DFT results

(0001)-oriented beta-Ge3N4 surface, t_film = 7.7 Å | revPBE+D3(BJ) | ionization potential (IP): 5.9 eV